Simulation summary

r²SCAN+D3(BJ) run on SiSTe (P21/c), 2D sheet, 1 ML finished: conduction band minimum below the vacuum level = 3.45 eV
HSE06 run on KGdS2 (R-3m), (11-20) surface plane, film thickness 8.1 Å finished: conduction band minimum below the vacuum level = 1.91 eV
PBEsol run on SrSn2Se3, (010) film, about 11 Å thick (on the ordered crystal's own axes), with S for the outermost Se finished: conduction band minimum below the vacuum level = 3.42 eV
r2SCAN run on BaLaNO (Pca21), (100) surface plane, film thickness 7.4 Å finished: conduction band minimum below the vacuum level = 1.03 eV
HISS run on SrS3 (strontium trisulfide) (Aea2), (100) surface plane, film thickness 16.9 Å finished: conduction band minimum below the vacuum level = 2.72 eV
r2SCAN run on MgAgCl3 (R-3), (11-20) surface plane, film thickness 9.7 Å finished: conduction band minimum below the vacuum level = 3.81 eV
HSE06 run on MgCd3STe3 (R3m), (11-20) surface plane, film thickness 4.5 Å finished: conduction band minimum below the vacuum level = 3.16 eV
revTPSS run on Ba2AuO2I (R-3m), (11-20) surface, 10.8 Å film finished: conduction band minimum below the vacuum level = 1.73 eV